{"compound": "MnFe5Ni6", "space_group": "P4/mmm, tetragonal", "system": "Co_Ni (site 1 of 3), 8.33% Co", "method": "r²SCAN", "lattice parameter a [Å]": 2.577, "cell length c [Å]": 20.57, "average bond length at the dopant site (12 nearest neighbors) [Å]": 2.506, "change in cell volume per atom [%]": 0.340}
{"compound": "SrTlO2Br", "space_group": "P21/m", "method": "GGA-PBEsol", "heat of formation [eV/atom]": -1.66}
{"compound": "Ti2Cu3Si", "space_group": "P6_3/mmc, hexagonal", "method": "GGA-PBEsol", "transverse elastic wave velocity in the polycrystal [km/s]": 3.701, "θD from elastic constants [K]": 520.7}
{"compound": "Ca2PtAl3", "space_group": "R-3m, rhombohedral", "system": "C_i^{0}, 24-atom cell, from the pure elements", "method": "MS-B86bl", "remark": "doubtful: it includes the strain energy of another functional's geometry", "formation energy [eV]": 2.28}
{"compound": "Sc2Nb3Ge3", "space_group": "Amm2", "system": "As substituting for Ge (site 2 of 4), 1 in 12", "method": "MACE-MPA-0 (machine-learned potential)", "substitution energy E_sub [eV]": -0.16}
{"compound": "Mg2Pd4Pt2B", "space_group": "I4/mmm, tetragonal", "method": "DFT-LDA", "D(E) averaged from about 0.4 eV below to about 0.4 eV above EF [states/eV per atom]": 0.511}
{"compound": "(10-10) Zr3In surface", "space_group": "P6_3/mmc, hexagonal", "system": "10.8 Å film", "method": "vdW-DF3-opt2", "remark": "doubtful: it includes the strain energy of another functional's geometry", "surface formation energy [J/m²]": 1.86}
{"compound": "Cs2NbI6", "space_group": "Fm-3m, cubic", "method": "WC", "D(E) averaged from about 0.4 eV below to about 0.4 eV above EF [states/eV per atom]": 0.738}
{"compound": "CaIn6Sn", "space_group": "P4/mmm, tetragonal", "system": "V_In^{0} (site 2 of 2), 32-atom cell", "method": "r2SCAN+SOC", "D(E) averaged from about 0.4 eV below to about 0.4 eV above EF [states/eV per atom]": 0.429}
{"compound": "Ru2NiCuAl2", "space_group": "P4mm, tetragonal", "system": "Ni_Cu^{0}, 24-atom cell", "method": "HSE", "D(E) averaged from about 0.4 eV below to about 0.4 eV above EF [states/eV per atom]": 0.575}
{"compound": "In5Ga3As8", "space_group": "Pm, monoclinic", "system": "V_In^{0} (site 4 of 5), 32-atom cell", "method": "r²SCAN", "computed largest gap near EF [eV]": 0.283, "computed HOMO-LUMO gap [eV]": 0.000}
{"compound": "Sr2As", "space_group": "I4/mmm, tetragonal", "system": "Ge_As, 1 in 10", "method": "r²SCAN", "remark": "doubtful: the cells may be in different spin or electronic states, so their differences needn't come from the stated change", "substitution energy E_sub [eV]": 1.20}
{"compound": "Ba8Sr6Ir", "space_group": "R-3, rhombohedral", "method": "PET-OMAD-S (machine-learned potential)", "heat of formation [eV/atom]": -0.03}
{"compound": "Ga5Al2As5Sb2", "space_group": "Cm, monoclinic", "system": "V_Sb^{0} (next to 4 Ga), 42-atom cell", "method": "HSEsol", "computed HOMO-LUMO gap [eV]": 0.000, "maximum site-projected spin moment [μB]": 0.107}
{"compound": "Ti2IrSi2", "space_group": "P4/mbm, tetragonal", "method": "N12", "heat of formation [eV/atom]": -1.12}
{"compound": "Ti5Te4", "space_group": "I4/m, tetragonal", "system": "Ce_Ti (12-fold site), 1 in 15", "method": "GGA-PBEsol", "lattice parameter a [Å]": 10.19, "cell length c [Å]": 3.635, "average bond length at the dopant site (12 nearest neighbors) [Å]": 2.952, "change in cell volume per atom [%]": 1.580}
{"compound": "HfSnS2", "space_group": "R-3m, rhombohedral", "method": "PET-MAD-S 1.6 (machine-learned potential)", "Hill-averaged shear modulus GH [GPa]": 24.76, "VRH Young's modulus [GPa]": 64.02, "single-crystal elastic constant C11 [GPa]": 110.8, "single-crystal elastic constant C12 [GPa]": 31.46, "single-crystal elastic constant C13 [GPa]": 10.24, "single-crystal elastic constant C33 [GPa]": 138.2}
{"compound": "ZrRuPdGa", "space_group": "I-4m2", "system": "neutral Ru-on-Pd antisite, 32-atom cell", "method": "r²SCAN", "avg. 1NN radial relaxation around the defect (+ outward, − inward) [Å]": -0.015, "largest host-atom relaxation distance [Å]": 0.101}
{"compound": "(11-20) W2Al surface", "space_group": "P-3m1, trigonal", "system": "8.9 Å film", "method": "GGA-PBEsol", "computed electronic band gap [eV]": 0.00}
{"compound": "Rh7Ni2", "space_group": "P-31m", "system": "Co substituting for Ni, 1 in 6", "method": "GGA-PBEsol", "D(E) averaged from about 0.4 eV below to about 0.4 eV above EF [states/eV per atom]": 1.533, "spin polarization near the Fermi level [%]": -0.46, "total spin moment ms of the cell [μB]": 5.929, "maximum site-projected spin moment [μB]": 1.731}
{"compound": "(10-11) Pt3Zn2 surface", "space_group": "R-3m, rhombohedral", "system": "4.8 Å film", "method": "BEEF-vdW", "D(E) averaged from about 0.2 eV below to about 0.2 eV above EF [states/eV per atom]": 0.663}
{"compound": "(100) In5As2Sb3 surface", "space_group": "C2/m, monoclinic", "system": "11.9 Å film", "method": "HSE12s", "remark": "doubtful: the cells may differ in a second way, such as a distortion that only some of them made, so their differences needn't come from the stated change", "D(E) averaged from about 0.2 eV below to about 0.2 eV above EF [states/eV per atom]": 0.279}
{"compound": "(100) In3Ga2Te3Se2 surface", "space_group": "I4/mmm, tetragonal", "system": "6.2 Å film", "method": "PET-OMat-S (machine-learned potential)", "surface formation energy [J/m²]": 0.23}
{"compound": "Nb2Te3", "space_group": "P21/m", "system": "(110) surface, 9.5 Å film", "method": "GGA-PBEsol", "WF [eV]": 3.65}
{"compound": "(001) La4Y4Sc surface", "space_group": "I4/mmm, tetragonal", "system": "7.6 Å film", "method": "r²SCAN", "surface formation energy [J/m²]": 0.89}
{"compound": "YScAlInN4", "space_group": "Cm, monoclinic", "system": "O_N (next to 2 Al, 1 In, 1 Sc and 2 Y), 1 in 16", "method": "r²SCAN", "lattice parameter a [Å]": 10.74, "cell length b [Å]": 3.221, "cell length c [Å]": 5.541, "average bond length at the dopant site (6 nearest neighbors) [Å]": 2.341, "change in cell volume per atom [%]": 0.006}
{"compound": "(001) Hf2Sb surface", "space_group": "I4/mmm, tetragonal", "system": "9.4 Å film", "method": "r²SCAN", "WF [eV]": 4.15}
{"compound": "Ti5Ga2Sn", "space_group": "Fmmm, orthorhombic", "system": "Al_Sn, 1 in 4", "method": "GGA-PBEsol", "substitution energy E_sub [eV]": 0.68}
{"compound": "chalcopyrite ZnGeSb2", "system": "Sn_Sb, 1 in 16", "method": "GGA-PBEsol", "substitution energy E_sub [eV]": 0.33}
{"compound": "magnesium cyanamide (MgCN2)", "space_group": "P6_3/mmc, hexagonal", "system": "Au_Mg, 1 in 18", "method": "DD-RSH-CAM", "computed HOMO-LUMO gap [eV]": 3.372, "total spin moment ms of the cell [μB]": 1, "maximum site-projected spin moment [μB]": 0.525}
{"compound": "Ca5Pd2", "space_group": "C2/c, monoclinic", "method": "r2SCAN+D3(BJ)-ATM", "D(E) averaged from about 0.4 eV below to about 0.4 eV above EF [states/eV per atom]": 0.559}
{"compound": "La4Cd2Zn2SbP3O4", "space_group": "Fmm2", "method": "GGA-PBEsol", "heat of formation [eV/atom]": -1.83}